DFT results

Crystal & System & Functional & Remark & Result \\
\hline
otherwise H-terminated Si(110) & reaction SiH3Cl(g) → SiH2Cl* + H* (dissociative adsorption) at two top atoms that surface each other across a trough (bare Si and bare Si), 1.25 nm² cell & rev-vdW-DF2//r2SCAN+rVV10 & r2SCAN+rVV10 missed its lab check on barriers & Ea from the adsorbed state 0.07 eV; saddle-point energy relative to the separated reactants -0.18 eV; Ea,rev 2.23 eV; effective energy barrier (largest climb from any state to any later state on the path) 0.07 eV \\
clean (110) surface of molybdenum & reaction SiMe3Cl → SiMe3* + Cl* (SiMe3Cl = chlorotrimethylsilane), 1.12 nm² cell & RPBE//r2SCAN+rVV10 & r2SCAN+rVV10 missed its lab check on barriers & activation barrier relative to the adsorbed state 0.66 eV; ETS − E(separated reactants) 0.86 eV \\
otherwise clean Si(001)-2×1, with one C atom in the nearest like top site that isn't bonded to the site & reaction SiH2* → SiH* + H* (decomposition of an adsorbed fragment; the group's H moves to a surface Si atom that is two bonds from its site) bridging the two atoms of one dimer (Si and Si), 2.36 nm² cell & RPBE//r2SCAN+rVV10 & r2SCAN+rVV10 missed its lab check on barriers; the path was followed in a higher electronic state & activation energy Ea 1.08 eV; Ea,rev 0.89 eV \\
α-quartz SiO2(0001) with 9.7 geminal silanols per nm² & etch step (*O)2SiF(OH) + HF(g) + H2O(g) → (*O)SiF2(OH) + *OH + H2O(g) (HF breaking the Si-O back bond, with H2O as the proton's relay), 1.44 nm² cell & RPBE//r2SCAN+rVV10 & r2SCAN+rVV10 missed its lab check on barriers; a higher saddle may lie on the way; the saddle covers only a later part of the step & Ea from the adsorbed state 1.76 eV; transition-state energy vs. reactants at infinite separation 1.33 eV \\
amorphous Al2O3 with 7.2 OH per nm² & reaction O-H* + Mo(PhEt)2 → O-Mo(PhEt)(PhEt·H)* (Mo(PhEt)2 = bis(ethylbenzene)molybdenum) at a full inhibitor layer of ethanol (bound by EtOH + OH* → C2H5O* + H2O; 5.4 per nm²), 1.11 nm² cell & rev-vdW-DF2//r2SCAN+rVV10 & not checked against measurements; a spectator ligand has slipped on or left its metal; crowded by its periodic images; from a constrained structure, not a true saddle; one patch of a glass that a learned potential made; the slab has a lower form & activation barrier relative to the adsorbed state 3.62 eV \\
amorphous HfO2 surface bearing 6.7 OH groups per nm² & reaction OH* + AcOH → OAc* + H2O (AcOH = acetic acid), 1.19 nm² cell & HSE06-D3(BJ)//r2SCAN+rVV10 & r2SCAN+rVV10 missed its lab check on barriers; one patch of a glass that a learned potential made & activation barrier relative to the adsorbed state 0.21 eV; ETS − E(separated reactants) -1.10 eV \\
amorphous TiO2 surface bearing 4.1 OH groups per nm² & reaction Mo(CO)6 → Mo(CO)5* + CO, 1.46 nm² cell & ωB97M-V//r2SCAN+rVV10 & r2SCAN+rVV10 missed its lab check on barriers; one patch of a glass that a learned potential made & activation barrier relative to the adsorbed state 1.30 eV; ETS − E(separated reactants) 0.56 eV \\
clean (0001) surface of ruthenium & reaction RuO4 → RuO4* (between the inhibitors) at a full inhibitor layer of ethanethiol (bound by EtSH → C2H5S* + ½ H2; 6.3 per nm²), 1.57 nm² cell & r2SCAN+rVV10 & not checked against measurements; the adsorbed precursor is ionized, so this holds only at about one per cell; the inhibitors move aside, over an unknown barrier; the top may be a constrained point on the way into the layer & activation barrier relative to the adsorbed state 1.02 eV \\
dimerized Si0.5Ge0.5(100)-2×1 with one H adsorbed at each end of every dimer & reaction Si-H* + ZnEt2 → Si-ZnEt* + C2H6 (ligand exchange on a hydrogen-ended surface), 1.22 nm² cell & HSE06-D3(BJ)//r2SCAN+rVV10 & not checked against measurements; one random arrangement of the alloy & Ea from the adsorbed state 1.37 eV; saddle-point energy relative to the separated reactants 0.71 eV; Eb,rev referenced to the adsorbed products 2.23 eV; overall activation energy, largest rise from any state to a later one, with desorption included 1.37 eV \\
Ge(100)-(2×1) with H-Ge-Ge-H surface dimers & reaction Ge-H* + AlMe2(OiPr) → Ge-AlMe(OiPr)* + CH4 (ligand exchange on a hydrogen-ended surface), 1.28 nm² cell & ωB97M-V//r2SCAN+rVV10 & not checked against measurements & Ea from the adsorbed state 1.32 eV; saddle-point energy relative to the separated reactants 0.64 eV; Eb,rev referenced to the adsorbed products 1.89 eV; overall activation energy, largest rise from any state to a later one, with desorption included 1.32 eV \\
fluorinated wurtzite ZnO(10-10), with 11.9 F per nm² & ligand transfer F* + Al(CH3)3 → CH3* + AlF(CH3)2, which hands CH3 to a top Zn atom (originally bonded to 4 F and 1 O), 1.34 nm² cell & HSE06-D3(BJ)//r2SCAN+rVV10 & r2SCAN+rVV10 missed its lab check on barriers; a higher saddle may lie on the way; a lower path may exist; the saddle may be that of another motion; the surface is metastable, as it has a lower form & Ea from the adsorbed state 0.05 eV; transition-state energy vs. reactants at infinite separation -1.11 eV; reverse barrier height referenced to the adsorbed products 0.88 eV; overall energy barrier, desorption included (largest energy rise from any state to any later state) 1.48 eV \\
clean copper (111) surface & reaction B2H6 → H* + B2H5* (dissociative adsorption), 0.88 nm² cell & rev-vdW-DF2//r2SCAN+rVV10 & r2SCAN+rVV10 missed its lab check on barriers & Ea from the adsorbed state 0.48 eV; saddle-point energy relative to the separated reactants 0.37 eV; Ea,rev 0.60 eV; effective energy barrier (largest climb from any state to any later state on the path) 0.48 eV \\